Simulation summary

crystal	case	theory	remark	hole Drude effective mass [m₀]	plasma energy Ep without background dielectric screening [eV]
AlAs (F-43m) with Zn replacing 1.56% of the Al atoms (3.4×10²⁰ cm⁻³)	regularly spaced neutral dopants, constrained to the pristine r2SCAN cell, no SO coupling	LAK on r²SCAN geometries	the same calculation in HSE06 missed its lab check	0.610	0.879
AlAs (F-43m) with Ge on 3.12% of the As sites (6.8×10²⁰ cm⁻³)	periodic array of neutral dopants, at the undoped r2SCAN lattice, no spin-orbit coupling	HSE06 on r²SCAN geometries	this method missed its lab check; the mass is rough, as the band is strongly mixed	0.536	1.33